Simulation summary

Compound  Symmetry  Theory  Largest lasting moment of a d shell in the paramagnet [μB]  Largest instantaneous moment of a d shell [μB]
triclinic GeCr₂VSe₂S₄  P1  PBEsol+DMFT  3.031  3.287